DFT results

According to PBEsol, a neutral mercury-site vacancy (V<sub>Hg</sub>) (site 2 of 2) in triclinic PbCd<sub>2</sub>Hg<sub>2</sub>Se<sub>5</sub> (No. 1) (30-site supercell, all Δμ = 0 relative to the elemental phases) has a defect formation energy of 1.73 eV. According to HSE06, a neutral iridium-site vacancy (v<sub>Ir</sub>) in tetragonal V<sub>7</sub>Ir (No. 139) (32-atom simulation cell, V-rich chemical potentials) (remark: doubtful: it includes the strain energy of another functional's geometry) has a defect formation energy of 3.13 eV. At the LDA level, neutral scandium on the yttrium site (Sc<sub>Y</sub>) (site 2 of 3) in rhombohedral Y<sub>5</sub>Sc<sub>3</sub>As<sub>8</sub> (No. 166) (32-site supercell, all Δμ = 0 relative to the elemental phases) (remark: doubtful: it includes the strain energy of another functional's geometry) shows a defect formation energy of 0.57 eV. At the r2SCAN+SOC level, a neutral antimony-site vacancy (V<sub>Sb</sub>) (site 1 of 2) in monoclinic Sc<sub>4</sub>Sb<sub>2</sub>PS (No. 10) (32-site supercell, all Δμ = 0 relative to the elemental phases) (remark: doubtful: it includes the strain energy of another functional's geometry) shows a defect formation energy of 2.69 eV. At the MACE-MPA-0 (machine-learned potential) level, a neutral copper-site vacancy (V<sub>Cu</sub>) in tetragonal AgCuAl<sub>3</sub> (No. 107) (45-site supercell, all Δμ = 0 relative to the elemental phases) shows a defect formation energy of 0.52 eV. At the r2SCAN+rVV10 level, neutral ruthenium on the aluminum site (Ru<sub>Al</sub>) in tetragonal RuPt<sub>2</sub>NiAl<sub>4</sub> (No. 139) (32-site supercell, all Δμ = 0 relative to the elemental phases) shows a defect formation energy of 2.42 eV. At the TM level, neutral carbon at an interstitial site (C<sub>i</sub>) in tetragonal Ba<sub>3</sub>Ta<sub>2</sub>O<sub>7</sub> (No. 139) (24-site supercell, all Δμ = 0 relative to the elemental phases) (remark: doubtful: it includes the strain energy of another functional's geometry) shows a defect formation energy of 2.26 eV. At the MACE-MPA-0 (machine-learned potential) level, a neutral indium-site vacancy (V<sub>In</sub>) (next to 12 Cu, 1 In and 3 Sn) in monoclinic Cu<sub>8</sub>In<sub>3</sub>Sn (No. 8) (36-site supercell, all Δμ = 0 relative to the elemental phases) shows a defect formation energy of 0.43 eV.